Computed values

PET-OMat-S (machine-learned potential) predicts that HgCd3STe3 in R3m, No. 160 has an elastic stiffness c44 of 12.41 GPa, a ν (Hill average) of 0.332, a polycrystalline P-wave velocity of 3.084 km s⁻¹, a S-wave velocity of the polycrystalline material of 1.546 km s⁻¹ and an elastic Debye temperature θD of 159.7 K.

AM05 predicts that AgAuSn in I4mm, No. 107 (remark: without LO-TO splitting) has a highest optical phonon frequency at Γ of 161 cm-1.

MACE-MPA-0 (machine-learned potential) predicts that Ga5P4Sb in Cm has a frequency of the lowest Γ-point optical mode (negative values denote imaginary frequencies) of 64.69 cm-1.

PET-OMat-S+D3(BJ) (machine-learned potential) predicts that LaScO3 in P-6m2, No. 187 (remark: without LO-TO splitting) has a highest optical phonon frequency at Γ of 655 cm-1.

GGA-PBEsol predicts that Na2Zn2PAs in P-6m2, No. 187 (remark: doubtful) has an average electronic part of the relative permittivity of 11.44, a c-axis lattice thermal conductivity at room temperature of 0.529 W/(m·K) and a long-wavelength refractive index n∞ averaged over polarisation directions of 3.382.

rev-vdW-DF2 predicts that Hf2Ta2CN3 in Pmmm, No. 47 has a mean density of states in a window of roughly ±0.2 eV centred on EF of 0.332 states/eV per atom.

Stillinger-Weber (force field) predicts that ZnHg5S2Te4 in P3m1, No. 156 has an average volume per atom of 29.7 Å³/atom.

GGA-PBEsol predicts that Ba2SbBr in R-3m, No. 166 (remark: doubtful) has an average electronic part of the relative permittivity of 7.358, a lattice thermal conductivity (κxx + κyy + κzz)/3 at room temperature of 1.186 W/(m·K), a 300 K lattice thermal conductivity (LTC) transverse to the c axis of 1.408 W/(m·K), a c-axis lattice thermal conductivity at room temperature of 0.742 W/(m·K), an orientation-averaged phonon thermal conductivity at room temperature for isotopically pure material of 1.189 W/(m·K) and a long-wavelength refractive index n∞ averaged over polarisation directions of 2.712.